Calculated properties

monoclinic zirconium oxide, aluminum–silicon complex (AlZr–SiZr), charge 0, spin 1/2, about C1 symmetry, nucleus: Zr with 7 O at 2.07 to 2.22 Å, 2.22 Å from the atom with the most spin
functional: PBEsol on HSE06 geometries
remark: a lower, rearranged state exists; the isotropic part is numerically unsure by about 3 MHz; the isotropic part lacks core polarization
⁹¹Zr isotropic hyperfine coupling constant: 8.59 MHz